compound, space group, system, method, result
monoclinic La₃Pd₄Au₂, "C2/m, monoclinic", -, r2SCAN meta-GGA, ħω_p 3.37 eV; RMS Fermi velocity 4.59 ×10⁵ m/s; product of resistivity and mean free path 21.2 ×10⁻¹⁶ Ω m²; lowest Drude plasma frequency 2.85 eV; Drude plasma energy (maximum over directions) 3.61 eV; figure of merit ρλ along the optimal transport axis 17.5 ×10⁻¹⁶ Ω m²
monoclinic MgPd₈Au₂, "C2/m, monoclinic", -, r2SCAN meta-GGA, ΔHf -0.22 eV atom⁻¹
trigonal Sr₂CaBi₂, "P3̄m1, trigonal", -, r2SCAN+rVV10, average Bader charge of Sr 1.34 e; average Bader charge of Ca 1.39 e; average Bader charge of Bi -2.04 e
triclinic C₈H₁₃CuN₅O₇, "P1̄, triclinic", -, r2SCAN+rVV10 shifted to the HSE06 gap, long-wavelength index of refraction 1.69; electronic dielectric constant 2.85; n(589 nm) 1.72; Δn(λ → ∞) 0.328; Δn(589 nm) 0.358; Abbe no. 33
RbHgPuCl6, P-31c, -, r2SCAN+U, energy above hull (E_hull) 47 meV atom⁻¹; calculated density 3.99 g/cc
monoclinic SnTeSe₄, "P2/m, monoclinic", 119Sn Mössbauer resonance, r2SCAN+rVV10, δ(Sn) relative to CaSnO₃ or SnO₂ 1.40 mm/s; ΔEQ(Sn) -0.03 mm/s; principal component of the electric field gradient at the tin site 0.35 ×10²¹ V/m²; quadrupole asymmetry parameter for tin 0.93
K2CrNp2S6, C2/m, -, r2SCAN+rVV10, closest Cr–S contact distance 2.47 Å; closest Np–S contact distance 2.74 Å; closest K–S contact distance 3.15 Å
tetragonal Pd₂AuZn₃, "P4/mmm, tetragonal", -, r2SCAN meta-GGA, electronic density of states N(EF) with SO coupling 0.28 per eV per atom
VMo2, I4/mmm, -, r2SCAN meta-GGA, lightness (L*) 81; CIELAB a* -2; b* (CIELAB color) 0.00; chroma C* 2
triclinic C₂₄H₁₆Cu₄N₃₀, "P1̄, triclinic", -, r2SCAN+rVV10 shifted to the HSE06 gap, 589 nm refractive index along an indicatrix axis inclined at 31° to b 1.91; refractive index at 589 nm at 51° to the c axis 2.35; refractive index n at 37° from [100] (λ = 589 nm) 2.76
Y3Ni2IrIn3, P-62m, -, r2SCAN meta-GGA, number of electrons in occupied 4d states per Y atom 2.1; centre of gravity of the occupied Y 4d states with respect to the Fermi energy -2.14 eV; number of electrons in occupied 3d states per Ni atom 8.9; centre of gravity of the occupied Ni 3d states with respect to the Fermi energy -1.61 eV; number of electrons in occupied 5d states per Ir atom 8.1; centre of gravity of the occupied Ir 5d states with respect to the Fermi energy -2.35 eV
orthorhombic K₂CuVS₄, "Fddd, orthorhombic", -, r2SCAN+rVV10, "a-axis hole mass mh,a 0.90 m_e; hole effective mass along the b axis 2.9 m_e; hole eff. mass (c direction) 10 m_e"
K2CdGeSe4, I-42m, -, r2SCAN+rVV10, electron DOS effective mass 0.47 m_e; 300 K effective density of conduction-band states NC 8.1e+18 per cm³; CB1–CB2 separation 2.09 eV; hole eff. mass 1.1 m_e; mh* (DOS) 3.4 m_e; effective density of states at the valence band edge at 300 K 1.6e+20 per cm³
orthorhombic ZrNbP, "Pnma, orthorhombic", -, r2SCAN meta-GGA, 400–700 nm absorption cross section per volume of a sphere in water in the small-particle limit 13 μm²/μm³; 700–1350 nm absorption cross section per volume of a sphere in water in the small-particle limit 4.6 μm²/μm³
GdAg3Cl6, C2, -, r2SCAN+rVV10 shifted to the HSE06 gap, refractive index at 589 nm at 32° to the c axis 1.92; RI at 589 nm (along b) 1.94; refractive index n at 12° from [100] (λ = 589 nm) 1.94
tetragonal Al₂SiTe, "I4̄2d, tetragonal", -, r2SCAN+rVV10, energy separation ΔE to the next valence band 0.00 eV
monoclinic RhAuBi₆, "C2/m, monoclinic", -, r2SCAN+rVV10, closest Rh–Bi contact distance 2.71 Å; closest Au–Bi contact distance 2.83 Å
cotunnite-type PbF₂, -, -, r2SCAN meta-GGA, "hole effective mass along the b axis 1.8 m_e; a-axis hole mass mh,a 2.0 m_e; hole eff. mass (c direction) 2.1 m_e"
CsLiZn2Cl6, C2/c, -, HSE06 hybrid DFT, calculated min. direct gap 5.61 eV; calculated fundamental gap including spin–orbit effects 5.61 eV
Ba4PaRu3O12, Cm, -, HSE06 hybrid DFT, highest Ru on-site moment magnitude within atom-centered spheres 0.97 Bohr magnetons
Y3Pt4In7, C2/m, -, r2SCAN meta-GGA, energy width ΔE of the hyperbolic window 0.00 eV; mean interband ε″ (800–2500 nm) 49
monoclinic K₂VF₅·H₂O, "C2/c, monoclinic", -, r2SCAN+U, number of electrons in occupied 3p states per K atom 6.0; K 3p-band center vs. VBM (occupied states) -12.60 eV; number of electrons in occupied 3d states per V atom 3.0; V 3d-band center vs. VBM (occupied states) -2.37 eV; number of electrons in occupied 2p states per O atom 5.1; O 2p-band center vs. VBM (occupied states) -5.83 eV
tetragonal TlBa₂NbO₆, "I4/m, tetragonal", -, HSE06 hybrid DFT, calculated band gap Eg 3.55 eV
monoclinic MnTiTe₄, "P2/m, monoclinic", -, r2SCAN+rVV10, electronic density of states N(EF) with SO coupling 0.42 per eV per atom